Calculations on Ga3Al3As4P2 (P1) with DFT (r2SCAN) yield a density of 4.103 g/cm^3, a mean NN distance of 2.399 Å, an a-axis lattice constant of 6.861 Å, a unit-cell parameter b of 6.862 Å, a length of lattice vector c of 6.862 Å and a mean interatomic distance between arsenic and its 4 nearest neighbouring atoms of 2.451 Å. With DFT (PBEsol), we obtain for the (100) Ge2Sn3 surface (P4/mbm) (4.0 Å film) (remark: doubtful: it includes the strain energy of another functional's geometry) a surface energy γ of 0.53 J/m². With DFT (LDA), we obtain for a 2D form of SSeW (P-3m1) (2 layers) an E_vac − E_CBM of 4.55 eV. With DFT (r2SCAN), we obtain for a v_Pt× center (next to 8 Pt and 4 Rh) in Pt5Rh3 (I4/mmm) (32-atom cell) a density of states within about 0.4 eV of the Fermi energy of 1.489 states/eV per atom. With DFT (PBE), we obtain for the (11-20) surface of CsKPtCl3Br3 (R3m) (3.7 Å film) an E_vac − E_CBM of 4.47 eV. Calculations on a neutral Se-on-W antisite (site 3 of 4) in W4S3Se5 (P3m1) (36-atom cell, from the pure elements) with MACE-MPA-0+D3(BJ) (machine-learned potential) yield an E_form of 4.22 eV. Calculations on the (111) fcc tin surface (16.4 Å film) with DFT (LDA) yield a density of states within about 0.2 eV of the Fermi energy of 0.550 states/eV per atom. Calculations on AgBr6CsInRb (F-43m) with hybrid DFT (HSE06) (remark: doubtful: it includes the strain energy of another functional's geometry) yield a ΔH_mix relative to Cs2AgInBr6 (Fm-3m) and Rb2AgInBr6 (Fm-3m) of 0.456 meV per atom. With HSE06@PBE, we obtain for zinc silicon nitride (R3m) a computed band gap of 2.06 eV. Calculations on Al4AsB4P5Sb2 (P1) with DFT (PBEsol) yield an avg. NN distance (P) of 2.004 Å. Calculations on a (111) thin film of AlZr3 (about 8 Å thick, with Tl for the outermost Al) with PBE+rVV10L yield a workfunction of 4.18 eV. Calculations on SiSn (P6_3/mmc) with DFT (PBEsol) yield an a-axis lattice constant of 4.234 Å, a length of lattice vector c of 13.79 Å, a density of 4.554 g/cm^3, a mean NN distance of 2.467 Å and a minimum pair distance r_min (H atoms omitted) of 2.342 Å. With WC, we obtain for scheelite-type barium tungstate a computed band gap of 4.58 eV. With WC, we obtain for a (010) thin film of O4SiSn (about 10 Å thick ({110} on the underlying tetragonal axes), with Se for the outermost O) a workfunction of 5.36 eV. Calculations on Al substituting for Zn (site 4 of 4) in MgCuZn4O6 (P3m1) (8.33% Al) with DFT (PBE) yield an a-axis lattice constant of 3.275 Å, a length of lattice vector c of 15.79 Å, a ⟨d⟩ from the doped site to its 4 NNs of 1.816 Å and a change in average atomic volume of -0.339 %. With PBE+D3(BJ), we obtain for a 2D form of 1T-hafnium diselenide (P-3m1) (4 layers) an E_vac − E_CBM of 5.08 eV. With HSE06@PBE, we obtain for the (11-20) lanthanum yttrium oxide surface (P3m1) (7.6 Å film) a computed band gap of 4.27 eV. With DFT (PBEsol), we obtain for the (010) Sb4SeTe5 surface (C2/m) (8.5 Å film) a computed minimum direct band gap of 0.656 eV. Calculations on the (10-10) surface of PdSe (P63/mmc) (6.6 Å film) with DFT (LDA) (remark: doubtful: it includes the strain energy of another functional's geometry) yield a surface energy γ of 0.67 J/m². With DFT (PBEsol), we obtain for a N_O center (site 1 of 3) in PZT 50/50 (I4mm) (16.7% N) a computed largest energy gap near the Fermi level of 1.632 eV and a computed gap between the highest occupied and lowest unoccupied levels of 0.000 eV. With BLYP, we obtain for Ag4FO (P2/m) a density of states within about 0.4 eV of the Fermi energy of 0.270 states/eV per atom and a ΔH_mix relative to Ag2F (P-3m1) and Ag2O (P-3m1) of -14.62 meV per atom. Calculations on the (0001) MoPb2 surface (P6_222) (7.6 Å film) with PBEsol0 yield a workfunction of 4.25 eV. With DFT (PBEsol), we obtain for HfS4Sn (P2_1) (remark: doubtful) a ⟨ε∞⟩ of 13.70 and a static refractive index n(0) averaged over directions of 3.701. Calculations on BrClTi (P4/nmm) with DFT (PBE) yield a largest local spin magnetic moment μ_spin of 1.636 μB.